First-principles data

When the aqueous conversion of [CuBr(H2O)3] (distorted tetrahedral, singlet) to [CuBr(H2O)2] (T-shaped, singlet) (balanced by liquid water) is calculated with ωB97M-V/SMD//B3LYP-D4 with no outer waters (remark: not checked against measurements), the standard Gibbs energy difference (products − reactants) at 25 °C is -11.1 kJ/mol.
We ran PBE0-D3(BJ)/SMD//B3LYP-D4 with no outer waters on the aqueous conversion of [Fe(NO3)2(H2O)4]⁺ (octahedral, sextet, ligand bound by 2 O) to [Fe(NO3)2(H2O)3]⁺ (pentagonal bipyramidal, sextet, ligand bound by 4 O) (balanced by liquid water; ligand, in any protonation state: nitrate) (remark: not checked against measurements) and found that its standard Gibbs energy difference (products − reactants) at 25 °C is -17.2 kJ/mol.